First-principles data

HfSiO4 (I41md) was studied in DFT (PBEsol) (remark: doubtful: the cell and its end members may not have kept one structure), where its energy of mixing from HfO2 and SiO2 in the P42/mnm structure equals 163.8 meV/atom.